LDA run on AlB2-type chromium diboride, shear strain of +1.5% between the [1-100] and [11-20] directions finished: total magnetic moment per atom = 0.00 μ_B/atom
PET-OMat-S (machine-learned potential) run on CoCrNb in Imma (remark: without LO-TO splitting) finished: highest phonon wavenumber at q = 0 (without LO–TO splitting) = 316 cm⁻¹
HSE06 run on Sc6AlN7 in Immm, +1.6% biaxial strain in the (001) plane finished: longest N bond length in the first coordination shell = 2.268 angstrom, lattice strain perpendicular to the (001) planes = -0.636 %
PBEsol run on GaRuAl in Cmcm, at the lattice parameters of MgRuGa (remark: doubtful: the average over energy may be far from the value at the Fermi level itself, and can even change the other way) finished: mean density of states in a window of roughly ±0.2 eV centred on E_F = 0.329 states/eV per atom
PBEsol run on V3NbLu4Si4 in I-42m (remark: doubtful) finished: maximum spin magnetic moment on a single atom = 0.126 Bohr magnetons
PBEsol run on Mg2PtPd in P4/mmm finished: mean density of states in a window of roughly ±0.2 eV centred on E_F = 0.218 states/eV per atom, mean magnitude of the group velocity on the Fermi surface = 11.11 10⁵ m/s, Hill-averaged shear modulus G_H = 53.46 GPa, polycrystalline Young's modulus (Hill) = 139.9 GPa, C11 = 195.7 GPa, C12 = 67.95 GPa
SOGGA run on AlGa3Sb4 in Amm2, uniaxially strained by +2.4% along [001] finished: cell volume per atom = 28.7 Å³/atom
HSE06+D3(BJ) run on HfSnPtSe6 in R3 finished: theoretical direct band gap = 1.767 eV, m_h* (harmonic average over directions) = 0.388 mₑ, C11 = 1.12 GPa, C12 = 144.8 GPa, C13 = 21.09 GPa, C33 = 41.46 GPa